First-principles data

Within r²SCAN+rVV10, a surface Si atom (bonded to 3 Co and Si, and to Mo of the adsorbate; 0.1 Å above the adsorbate-free surface's top heavy atom) beside intact adsorbed Mo(CO)6 on Si-terminated bare CoSi2(111) surface (outermost trilayer Si-Co-Si) (adsorbed at an areal density of 0.91/nm²) (remark: at best metastable, as a reacted form is lower) is found to have a shortest bond length Si-Co of 2.23 Å, a longest bond length Si-Co of 2.30 Å, a bond length Si-Si of 2.55 Å and a bond length Si-Mo (to the adsorbate) of 2.96 Å.